First-principles data

| compound | space group | system | theory | remark | electron affinity [eV] |
|---|---|---|---|---|---|
| ScInZnSe3 (001) | P21/m | slab thickness = 9.7 Å | HSE06 | - | 3.45 |
| barite (BaSO4) | - | (001) surface, slab thickness = 3.6 Å | LDA | - | 1.54 |
| ScBiO3 | P21/c | (001) surface, 7.5 Å film | HISS | - | 1.94 |
| Al3B2As5 (11-20) | R3m | slab thickness = 7.5 Å | HSE06 | - | 4.17 |
| Cs2TlAs | Amm2 | (010) surface, 8.4 Å film | HSE06 | - | 2.18 |
| ZrS2 (001) | Fd-3m | slab thickness = 10.3 Å | HSE06 | - | 5.00 |
| MgPb3S2Se2 (11-20) | R3m | slab thickness = 10.3 Å | HSE06 | - | 3.67 |
| GaTaO4 | C2/m | (001) surface, 6.4 Å film | r2SCAN | - | 2.69 |
| Sc3InGaN5 (010) | Imm2 | slab thickness = 9.0 Å | HISS | - | 2.18 |
| Li2RaSnSe4 (100) | I-42m | slab thickness = 10.7 Å | r2SCAN | - | 3.84 |
| HfTiSe4 (110) | Imma | slab thickness = 12.9 Å | GAM | - | 5.18 |
| CaTlTeI | - | S-for-I substitution in a sheet, 1 of 9 replaced | r2SCAN | doubtful | 5.96 |